compound, space group, system, method, remark, result
Ni6Sn7Bi, Pm, "Pb-on-Sn substitution (Pb_{Sn}) (site 5 of 7), site fraction 1/14", r2SCAN meta-GGA, -, lattice constant a 5.244 Å; lattice constant b 4.089 Å; lattice constant c 12.12 Å; mean distance from the doped site to its 5 nearest neighbours 2.733 Å; change in volume per atom 0.816 %
Ga3AlN4, Cm, -, r2SCAN meta-GGA, -, lattice constant a 11.66 Å; lattice constant b 3.167 Å; lattice constant c 5.483 Å; density 5.429 g/cm³; mean distance to the nearest neighbour 1.919 Å; β of the conventional cell 118.0 °
In2SbBi, P-4m2, "Tl-on-In substitution (Tl_{In}), site fraction 1/16", r2SCAN meta-GGA, -, lattice constant a 4.708 Å; lattice constant c 6.680 Å; mean distance from the doped site to its 4 nearest neighbours 2.931 Å; change in volume per atom 0.414 %
RbLi2BiCl6, R-3, "Si substituting for Bi, 1 in 4", HSE06 hybrid DFT, -, lattice constant a 6.586 Å; lattice constant c 23.68 Å; mean distance from the doped site to its 6 nearest neighbours 2.397 Å; change in volume per atom -2.786 %
Pb2Si2GeC3, Amm2, -, r2SCAN meta-GGA, -, lattice constant a 3.280 Å; lattice constant b 7.763 Å; lattice constant c 10.68 Å; density 7.074 g/cm³; mean distance to the nearest neighbour 2.045 Å; mean distance from Ge to its 4 nearest neighbours 2.330 Å
ilmenite-type NiTiO3, -, "Sn-on-Ni substitution (Sn_{Ni}), 25% Sn doping", r2SCAN meta-GGA, not the ground state, lattice constant a 5.120 Å; lattice constant c 14.06 Å; mean distance from the doped site to its 6 nearest neighbours 2.360 Å; change in volume per atom 6.392 %
TaNbCN, R-3m, "W-on-Nb substitution (W_{Nb}), site fraction 1/8", r2SCAN meta-GGA, -, lattice constant a 3.147 Å; lattice constant c 30.84 Å; mean distance from the doped site to its 6 nearest neighbours 2.216 Å; change in volume per atom -0.320 %
Mg6Pd2Zn, P-3m1, "Cd substituting for Mg (next to 3 Mg, 3 Pd and 1 Zn), 1 in 24", r2SCAN meta-GGA, -, lattice constant a 4.625 Å; lattice constant c 8.625 Å; mean distance from the doped site to its 7 nearest neighbours 2.821 Å; change in volume per atom 0.031 %
La2GeBr2, C2/m, -, rev-vdW-DF2, -, lattice constant a 7.600 Å; lattice constant b 4.397 Å; lattice constant c 10.24 Å; density 5.106 g/cm³; mean distance to the nearest neighbour 3.069 Å; mean distance from Ge to its 6 nearest neighbours 3.056 Å
Mg2Cd3S4Se, R3m, "Mn-on-Cd substitution (Mn_{Cd}) (site 3 of 3), 16.7% Mn doping", HSE06 hybrid DFT, -, lattice constant a 4.122 Å; lattice constant c 50.46 Å; mean distance from the doped site to its 4 nearest neighbours 2.478 Å; change in volume per atom -1.122 %
Cs2Hg3I8, P1, -, r2SCAN meta-GGA, -, lattice constant a 7.515 Å; lattice constant b 7.905 Å; lattice constant c 11.79 Å
SrCaN4, C2, "Ba substituting for Sr, 1 in 4", DFT (PBEsol), -, lattice constant a 6.451 Å; lattice constant b 4.043 Å; lattice constant c 6.659 Å; mean distance from the doped site to its 10 nearest neighbours 2.781 Å; change in volume per atom 2.808 %
CrSeI, P21/m, "Sb-on-Se substitution (Sb_{Se}), site fraction 1/8", r2SCAN+rVV10, doubtful, lattice constant a 6.512 Å; lattice constant b 3.784 Å; lattice constant c 6.583 Å; mean distance from the doped site to its 3 nearest neighbours 2.712 Å; change in volume per atom 0.506 %
Cd4AsSe2I, I-42m, -, HSE06 hybrid DFT, -, lattice constant a 6.298 Å; lattice constant c 12.64 Å; density 5.360 g/cm³; mean distance to the nearest neighbour 2.654 Å; shortest distance between two atoms 2.566 Å
LaAu4Ga3, P4/mmm, "Al substituting for Ga (5-fold site), 1 in 12", r2SCAN meta-GGA, -, lattice constant a 4.497 Å; lattice constant c 7.968 Å; mean distance from the doped site to its 5 nearest neighbours 2.538 Å; change in volume per atom 0.042 %
Sr4SnO6, R-3c, "Ge-on-Sn substitution (Ge_{Sn}), site fraction 1/4", HSE06 hybrid DFT, -, lattice constant a 9.836 Å; lattice constant c 11.97 Å; mean distance from the doped site to its 6 nearest neighbours 1.958 Å; change in volume per atom -1.490 %